Computed values

When tetragonal Sr₂RhZn₄Ga₃ [P4̄m2, tetragonal] is calculated with r²SCAN, the Rh–Zn nearest-neighbor distance is 2.54 Å, the Zn–Ga nearest-neighbor distance is 2.54 Å and the Sr–Zn nearest-neighbor distance is 3.29 Å.